Mn₃Fe (space group Pmmm, No. 47) by r2SCAN+DMFT at 600 K with a fixed double counting => magnetic-ion PDOS normalized to the total DOS at the poorer DMFT gap edge (0 when the gap is absent or determined by a wide band) 0.00 %
Y₂Hf₂O₇ pyrochlore by r2SCAN meta-GGA => ρ 7.51 g cm⁻³, decomposition energy ΔEd (compound minus competing phases) 34 meV per atom, cohesive energy Ec 7.55 eV atom⁻¹
zinc-blende CdTe (space group F4̄3m, No. 216) by r2SCAN+rVV10 => B0 42 GPa; vs measured: bulk modulus 42.1 GPa
Sb₄Te₃Se₃ (space group Cm, No. 8) by HSE06 hybrid DFT => calculated smallest direct band-gap energy Eg,dir 0.31 eV, calculated SOC-corrected band gap 0.00 eV; vs measured: Sb2Se1.5Te1.5 (alloy): optical gap 0.09 eV (optical properties)
Ba₃AlF₉ (space group Pnma, No. 62) by r2SCAN meta-GGA => net magnetization 0.00 μB per atom
HCl (space group Cmc21), (010) surface by r2SCAN+rVV10 => surface energy per unit area 0.12 J/m²
Pd₅InAs (space group P4/mmm, No. 123) by r2SCAN+rVV10 => modulus of rigidity 62 GPa, elastic modulus 166 GPa
TiP₂S₆ (space group Fdd2, No. 43), (110)-oriented surface by r2SCAN+rVV10 => surface energy per unit area 0.25 J/m²
V₈Ga (space group R3̄, No. 148), (123̄2)-oriented surface by r2SCAN meta-GGA => surface energy per unit area 2.48 J/m²
PbZrO₄ (space group I4₁/a, No. 88) by r2SCANh => calculated smallest direct band-gap energy Eg,dir 2.93 eV, ρ 8.33 g cm⁻³, decomposition energy ΔEd (compound minus competing phases) 47 meV per atom
Co2VSi (space group Fm-3m) by r2SCAN meta-GGA => ρ 7.33 g cm⁻³, decomposition energy ΔEd (compound minus competing phases) -59 meV per atom, cohesive energy Ec 5.16 eV atom⁻¹, DOS(EF) 0.67 per eV per atom
Mn12Fe17 (space group I-43m) by r2SCAN meta-GGA => calculated band-gap energy 0.00 eV
LiNO3 (space group R-3c) by GW (G0W0 from r2SCAN) => calculated band-gap energy 7.31 eV
C₅H₁₁PN₂F₄ (space group P1̄, No. 2) by r2SCAN+rVV10 => B0 15 GPa
Hf₃Cu₄ (space group I4/mmm, No. 139) by the RPA on the bulk modulus (on r2SCAN's orbitals) => B0 (RPA) 143 GPa
Fe₃Al₂B₂ (space group Cmmm, No. 65) by r2SCAN meta-GGA => r2SCAN saturation magnetization μ_0M_s 0.00 T
Ga2GeS (space group I-42d) by the relaxation of a second structure type (r2SCAN) => ΔEg (DFT) for the transition to the α-NaFeO₂-type phase -1.18 eV, relative volume change on going to the α-NaFeO₂-type phase -17.1 %
Er₂Os₃Ir (space group P6₃/mmc, No. 194) by r2SCAN meta-GGA => E_form -0.56 eV atom⁻¹
Fe3Pd4Cu (space group P4/mmm), (001) surface by r2SCAN meta-GGA => surface energy per unit area 1.68 J/m²
CoTeO₄ (space group P2₁/c, No. 14) by r2SCAN meta-GGA => maximum local magnetic moment 2.57 Bohr magnetons, saturation magnetisation μ_0M_s 0.00 T, energy of the lowest non-ferromagnetic order relative to the ferromagnetic state -24 meV per magnetic atom
ZnBeSe₂ (space group I4̄2d, No. 122) by the RPA on formation and cohesion (on r2SCAN's orbitals) => random-phase-approximation (RPA) formation energy -0.97 eV atom⁻¹, RPA cohesive energy 3.23 eV atom⁻¹
Th2CN (space group R-3m) by r2SCAN meta-GGA => cell volume per atom 18.4 Å^3/atom
Sc3Co2 (space group C2/m) by DFT (PBEsol) => cell volume per atom 17.2 Å^3/atom
AlZrN₂ (space group R3̄m, No. 166) by r2SCAN meta-GGA => B0 257 GPa